Computed values

r2SCAN+rVV10 run on a-SiO2 with a surface OH coverage of 4.1 per nm², butylsilane adsorbed, 1.45 nm² supercell (remark: not checked against measurements; one patch of a glass that a learned potential made; the slab has a lower form) finished: molecular adsorption energy (negative if bound) = -0.71 eV